DFT results

PBEsol+SOC run on Cu2MnSiSe2Te2 [Fmm2] finished: largest atomic spin magnetic moment = 4.202 μB, maximum on-site orbital magnetic moment (absolute value) = 0.029 μB
r2SCAN+rVV10 run on tetragonal Ag2MnSnSe4 [I-42m, tetragonal], on the lattice of Ag2CdSnSe4 finished: largest atomic spin magnetic moment = 4.457 μB